revPBE predicts that orthorhombic CsPbI2Br (space group Pmmm, No. 47) (initialized in the P21/m phase) (remark: doubtful: it includes the strain energy of another functional's geometry) has an energy relative to the Pmmm phase of -0.07 meV atom⁻¹.